At the DFT-PBE level, the ordered Mg0.6Zn0.4O (100) surface (space group C2/m) (17.3 Å thick) (remark: doubtful: it includes the strain energy of another functional's geometry) shows a surface energy of 2.60 J/m2.
At the vdW-DF-C09 level, a neutral O vacancy (3-fold site) in KLiTi4O8 (space group F-43m) (28-atom cell) shows a density of states within about 0.4 eV of the Fermi level of 0.506 states/eV per atom.
According to DFT-PBE, PdCoNi (space group P3m1) has a theoretical band gap of 0.00 eV.
At the DFT (LDA) level, Sr6In12PbAs11 (space group P31m) (remark: doubtful) shows a largest spin moment on one atom of 0.016 μB.